DFT results

Crystal	Symmetry	Case	Functional	Remark	Result
Si(100)-(2×1), with one H on each dimer atom	-	recoil ejection of H from the surface, kick along the outward normal to the H atom, which has 1 H-Si bond to the surface and is outermost, 1.18 nm² cell at 0 K	r2SCAN molecular dynamics	not checked against measurements	outward kinetic energy left to the H once it has escaped (estimated after a recoil of 3.724 eV) 0.11 eV; outward kinetic energy left to the H once it has escaped (estimated after a recoil of 5.21 eV) 1.64 eV
TiAl3 (titanium trialuminide)	#139	vacancy-mediated migration of magnesium, substitutional on the Al site, paired with an Al vacancy, chemical potentials limited by the elemental phases or spontaneous vacancy formation, competing compounds neglected	RPBE on r2SCAN geometries	the same calculation in r2SCAN missed its lab check; an upper bound; diffusion in real samples may be far faster	activation energy of diffusion with equilibrium vacancies (Ti-rich) 2.57 eV; activation energy of diffusion with equilibrium vacancies (Al-rich) 3.09 eV
Al,Ga-codoped m-ZrO2 (P21/c), 3.12% Al and 3.12% Ga per cation site, compensating V_O on 1.56% of O sites	-	fully relaxed Zr30AlGaO63 supercell, one special quasi-random structure	DFT-HSE06	-	mean static permittivity (at fixed strain) 18.8; lowest principal static permittivity (at fixed strain) 16.2; middle principal static permittivity (at fixed strain) 19.3; highest principal static permittivity (at fixed strain) 21.0
clean NiAl(110) slab	-	C atom (bonded to 3 H and Si; one of 3 alike) of intact adsorbed SiHMe3, adsorbed at a surface density of 1.08 × 10¹⁴ per cm²	RPBE ΔSCF on r2SCAN+rVV10 geometries	not checked against measurements; the hole is probably overscreened in this small cell	core-level C 1s binding-energy shift (relative to C bonded to 3 H and Si in gaseous SiHMe3, after adding the adsorbate-free surface's work function) -0.78 eV
bare Cu(111) slab	-	reaction Ru(EtCp)2 → C14H17Ru* + H* (by C-H scission; Ru(EtCp)2 = bis(ethylcyclopentadienyl)ruthenium), surface cell area 0.88 nm², p = 10 Pa	transition-state theory on rev-vdW-DF2//r2SCAN+rVV10	this method missed its lab check on sticking probabilities; crowded by its periodic images; with estimated vibrations	Arrhenius activation energy of the reaction from the adsorbed state (250 °C) 1.05 eV; log10 of the rate constant of the reaction from the adsorbed state in s⁻¹ (250 °C) 2.2; log10 of the reverse rate constant in s⁻¹ (250 °C) 5.6; log10 of the reaction probability per collision (250 °C) -6.5
Mn on the Ru site at the Σ3 (112)[1-10] symmetric tilt grain boundary of CsCl-type RuAl	-	segregant areal density 4.59 nm^-2	DFT-PBEsol	the solute changed the boundary's structure	magnetic moment of the Mn solute 2.95 μB
intermediate of the gas-phase ligand exchange Ir(C2H4)2Cp + AlH3 → IrH(C2H4)2 + AlH2Cp	-	singlet, both breaking and forming bonds present	PW6B95-D3(BJ)//ωB97X-D3(BJ)	not checked against measurements	enthalpy at 298 K relative to the separated reactants -65.0 kJ/mol
H-terminated Si0.5Ge0.5(100)-(2×1) (one H per dimer atom)	-	reaction Ge-H* + SiH4 → Ge-SiH3* + H2, surface cell area 1.22 nm², p = 10 Pa	transition-state theory on HSE06-D3(BJ)//r2SCAN+rVV10	r2SCAN+rVV10 missed its lab check on sticking probabilities; one random arrangement of the alloy	log10 of the net rate per site in s⁻¹, ignoring competing reactions (150 °C) -18.6; log10 of the net rate per site in s⁻¹, ignoring competing reactions (250 °C) -14.5; log10 of the net rate per site in s⁻¹, ignoring competing reactions (350 °C) -11.8; log10 of the net rate per site in s⁻¹, ignoring competing reactions (450 °C) -9.8
HCOOH* decomposition to CHOH* + O* over Ru(0001) in the presence of coadsorbed ethylcyclopentadienyl (EtCp) at 1.9 nm⁻²	-	1.59 nm² surface supercell	rev-vdW-DF2	not checked against measurements; an adsorbed state may be short-lived	reaction energy (each species adsorbed separately) -0.50 eV
amorphous InGaZnO4 with one O atom replaced by F	-	O site originally coordinated by Ga (1.89 Å), two Zn (2.07 and 2.15 Å) and In (2.13 Å)	HSE06 (relaxed in HSE06)	a learned potential made the glass; not checked against measurements; one site in one model	reaction energy of filling the O vacancy (negative if favourable) (from ½F2, charge 0 when empty and +1 when filled, Fermi level at the conduction band minimum) -4.29 eV
W_2/ML-MoS2 (ML = monolayer)	-	-	r2SCAN+rVV10	this method missed its lab check; reactions weren't searched for, so a lower one may exist	energy of a form that breaks surface bonds, relative to the lowest intact form -3.81 eV
In2O3 in the amorphous state	-	O atom (neighbours In at 2.04 Å (which has 4 O), In at 2.09 Å (5 O), In at 2.14 Å (4 O)), quenched structure 3, no defects, broadening of 1 eV, energy axis shifted so the ZnO peak matches experiment	r2SCAN with half a core hole	not checked against measurements; a learned potential made the glass	peak cross-section of the O K-edge absorption (1st of 5 peaks) 0.88 Mb; peak cross-section of the O K-edge absorption (2nd of 5 peaks) 0.94 Mb; peak cross-section of the O K-edge absorption (3rd of 5 peaks) 1.02 Mb; peak cross-section of the O K-edge absorption (4th of 5 peaks) 0.79 Mb; peak cross-section of the O K-edge absorption (5th of 5 peaks) 0.40 Mb
gaseous MnI3	-	name: manganese triiodide	PBE0-D3(BJ)//ωB97X-D3(BJ)	not checked against measurements; includes a large, rough spin-orbit shift; probably a little low, as the bonds to iodine come out too short	anion vertical detachment energy 4.40 eV
RhNbSi	#62	after r2SCAN structural relaxation, unit cell with b < a < c	r2SCAN with spin–orbit coupling + Boltzmann transport with a constant mean free path	the same calculation in r2SCAN missed its lab check; the mean Hall coefficient's sign depends on the scattering that is assumed	ordinary weak-field Hall coefficient at 295 K (negative if electron-like) (field along a) 7.19 ×10⁻¹⁰ m³/C; ordinary weak-field Hall coefficient at 295 K (negative if electron-like) (field along b) 9.59 ×10⁻¹⁰ m³/C; ordinary weak-field Hall coefficient at 295 K (negative if electron-like) (field along c) -6.57 ×10⁻¹⁰ m³/C; ordinary weak-field Hall coefficient at 295 K (negative if electron-like) (averaged over directions) 3.40 ×10⁻¹⁰ m³/C
tBuCOOH adsorbed on TiN(111), with a full layer of O in the places of the next N	-	coverage 1.08 per nm², reacted: split into C5H9O2 (on Ti) and H (on O), 1 O-H bond opened	r2SCAN+rVV10	not checked against measurements; an idealized termination; other products may be lower	reactive adsorption energy from the gas (negative if exothermic) -1.41 eV
amorphous In-Ga-Zn oxide (In:Ga:Zn = 2:2:1)	-	O atom (bonded to 3 In at 2.04 to 2.11 Å), defect-free, quenched sample 4	DFT-r2SCAN	such values missed their lab check; a learned potential made the glass	quadrupole coupling C_Q of ¹⁷O 3.25 MHz; field-gradient asymmetry η 0.79
amorphous Ga2O3	-	O atom (bonded to 3 Ga; 3.15 Å from the defect) at an O vacancy (charge 0; the missing O was bonded to 3 Ga; nearest metals Ga at 1.7 Å, Ga at 1.9 Å, Ga at 3.1 Å, Ga at 3.2 Å and Ga at 3.7 Å)	LAK on r2SCAN geometries	such values missed their lab check; a learned potential made the glass; includes a lasting rearrangement of the glass	quadrupole coupling C_Q of ¹⁷O 6.10 MHz
tetragonal (P42/nmc) HfO2 with Ca on 3.12% of the cation sites and compensating vacancies on 1.56% of the O sites	-	clamped to the polar phase's (111) plane at +2% biaxial strain, in its own lowest orientation, one quasi-random Hf31CaO63 cell	r2SCAN+rVV10	this method missed its lab check; the tetragonal cell is distorted, and is tetragonal only on average; linear only in small fields	mean static permittivity (at fixed strain) 30.1; static permittivity normal to the film (at fixed strain, with its fourfold axis at about 55° to the film's normal) 24.2; lowest principal static permittivity (at fixed strain) 20.6; middle principal static permittivity (at fixed strain) 29.4; highest principal static permittivity (at fixed strain) 40.2
polar orthorhombic (Pca21) HfO2 with Ti on 6.25% of the cation sites	-	(111) film at 0% biaxial strain, one quasi-random Hf30Ti2O64 cell, lowest unconstrained path found for polarization reversal in 32 formula units	r2SCAN+rVV10	not checked against measurements	switching barrier 51.1 meV per formula unit
pseudomorphic Os on Ag(111)	-	-	rev-vdW-DF2	the same calculation in r2SCAN+rVV10 missed its lab check on wetting	energy per atom to add monolayer 1 from the unstrained bulk metal (negative if it wets) 2.31 eV; energy per atom to add monolayer 2 from the unstrained bulk metal -0.31 eV; energy per atom to add monolayer 3 from the unstrained bulk metal 0.15 eV; change in surface energy from the first monolayer, against the bulk metal 5.07 J/m²; binding energy per atom of the first monolayer against free atoms (positive if bound) 6.40 eV; energy per atom to bury the first monolayer under the substrate's top layer -0.44 eV
corundum (alumina)	-	lanthanum-on-aluminum substitution, charge +1, spin 1/2, about C1 symmetry, nucleus: O with 4 Al at 1.86 to 1.98 Å, 2.59 Å from the atom with the most spin	DFT-HSE06	-	net p spin on the atom (in its PAW sphere) 0.021 electrons
S substituting for Mo at the (103)[010] symmetric tilt grain boundary in C11b MoSi2	-	substituting on the most open Mo site, one solute atom per 0.99 nm²	DFT-r2SCAN	not checked against measurements	segregation energy from a substitutional site in bulk MoSi2 (negative if bound) -1.17 eV
α-cristobalite SiO2(101) terminated by 4.9 non-geminal single silanol groups per nm²	-	reaction O-H* + SiMe3(NHSiMe3) → O-SiMe3* + SiMe3(NH2) (first ligand exchange), surface cell area 1.63 nm²	HSE06-D3(BJ)//r2SCAN+rVV10	r2SCAN+rVV10 missed its lab check on barriers	activation barrier (from the adsorbed state) 0.87 eV; transition-state energy (relative to the separated reactants) -0.14 eV; reverse barrier (from the adsorbed products) 1.25 eV; overall barrier (largest rise from any state to a later one, desorption included) 0.87 eV
GaN (P63mc) with Se on 2.08% of the N sites (9.2×10²⁰ cm⁻³)	-	periodic array of neutral dopants, at the undoped r2SCAN lattice, no spin-orbit coupling	TASK on r2SCAN geometries	the same calculation in HSE06 missed its lab check	calculated change in the band gap on doping (between the host-like band edges) -0.022 eV
aqueous equilibrium [Ca(OH)(H2O)6]⁺ + H2O ⇌ [Ca(OH)2(H2O)6] + H⁺	-	-	r2SCAN-D4/SMD//B3LYP-D4 with no outer waters and a literature proton hydration energy	the same calculation in ωB97M-V/SMD missed its lab check; the method's mean absolute error on like measurements is 4.0 log units	pKa at 25 °C 15.0
TiC (titanium carbide)	#225	boron interstitial, B2H6 and H2 partial pressures of 1 bar each, compound formation neglected	PBEsol on rescaled r2SCAN geometries	not checked against measurements	log10 of the solubility in B atoms per host atom (100 °C) -16.5; log10 of the solubility in B atoms per host atom (400 °C) -6.9; log10 of the solubility in B atoms per host atom (800 °C) -2.4
breaking of the Ta–O bond in the Ta2O5 model compound TaO(OH)2-OTaO(OH)2 by the HO2⁻ ion (its O–O bond remaining unbroken) under aqueous conditions	-	3 added explicit waters, c(etchant) = 1 mol/L, via initial addition of the new group to the metal	ωB97M-V/C-PCM//B3LYP-D4	this method missed its lab check; includes the metal's uptake of water; the metal may hold too few waters; forms with a further bridge, which can be much lower, were left out	Gibbs energy of the reactant complex relative to the separated reactants (25 °C) -120.4 kJ/mol; Gibbs energy of the first intermediate relative to the separated reactants (with the bond whole and a new group other than water on the metal, 25 °C) -174.3 kJ/mol; Gibbs energy of the second intermediate relative to the separated reactants (with the bond whole and a new group other than water on the metal, 25 °C) -164.0 kJ/mol; Gibbs energy of the third transition state relative to the separated reactants (Ta-O forms and 2 H transfers, 25 °C) -154.2 kJ/mol; Gibbs energy of the third intermediate relative to the separated reactants (with the bond whole and a new group other than water on the metal, 25 °C) -190.1 kJ/mol; Gibbs energy of the product complex relative to the separated reactants (25 °C) -139.1 kJ/mol
gas-phase dissociative ionization e⁻ + InMeI2 → InMeI + I⁺ + 2 e⁻	-	-	CCSD(T)//ωB97X-D3(BJ)	not checked against measurements	thermochemical threshold energy at 0 K 13.06 eV
Na–Te pair (neutral atoms, isolated)	-	lowest electronic state found, interaction energy divided by the bare nuclear Coulomb repulsion	scalar-relativistic r2SCAN	not checked against measurements	screening function (1.3 Å apart) 0.00442; screening function (1.4 Å apart) 0.00327; screening function (1.5 Å apart) 0.00242; screening function (1.6 Å apart) 0.00177; screening function (1.8 Å apart) 0.000845; screening function (2 Å apart) 0.000242
NBN adsorbed on Mo(110)	-	-	RPBE//rev-vdW-DF2	the same calculation in rev-vdW-DF2 missed its lab check	formation energy (against NH3(g), BH3(g) and H2(g)) -2.06 eV
hexagonal gallium nitride	-	gold interstitial, charge-state-specific ground-state geometry	DFT-HSE06	a charge isn't stable at this strain; not checked against measurements	change in formation energy at -2% biaxial strain in the (001) plane (charge +2, Fermi level at the valence band top) 1013 meV; change in formation energy at -1% strain under uniaxial stress along [100] in the most favourable orientation (charge +2, Fermi level at the valence band top) 199 meV
gaseous Al(MeCp)Me2	-	name: dimethyl(methylcyclopentadienyl)aluminium	ωB97X-D3(BJ)	-	Hirshfeld charge on the Al atom 0.49 e; Hirshfeld charge on the methylcyclopentadienyl ligand -0.05 e; Hirshfeld charge on each methyl ligand -0.22 e